Computed values

r2SCAN predicts that Co6 Hf2 Mn1 [Fmmm] has an electric field gradient V_zz at Hf of 9.94 ×10²¹ V/m², a Hf quadrupolar asymmetry parameter η_Q of 0.34, a magnitude of the Hf quadrupole coupling constant of 810 MHz, a highest-frequency Hf NQR line of 171 MHz, an electric field gradient V_zz at Mn of -5.51 ×10²¹ V/m² and a Mn quadrupolar asymmetry parameter η_Q of 0.82.